Simulation summary

Crystal; Symmetry; Case; Method; Remark; Result
AlSc3; Pm-3m; (111) surface, film thickness 12.6 Å; PBEsol; -; specific surface energy 1.41 J/m²
Cu2AgNaBa2O4; P-1; -; MACE-MPA-0 (machine-learned potential); -; atomic volume 19.0 A^3/atom
CuSnO2; P4mm; sheet, 1 layer; SevenNet-l3i5 (machine-learned potential); doubtful: it includes the strain energy of another functional's geometry; E_f -0.83 eV/atom
SiGe7; P-43m; -; r²SCAN; -; "highest zone-center phonon frequency of the computed cell 386.8 cm⁻¹; mixing enthalpy (reference states: Ge and Si, both in space group Fd-3m) 4.853 meV/atom"